Computed values

Formula	Space group	System	Method	d(Mg–F) in the lowest-energy structure found [angstrom]
copper	Fm-3m, no. 225	substitutional Mg-F pair (both on Cu sites), supercell with 108 lattice sites	r2SCAN meta-GGA	1.90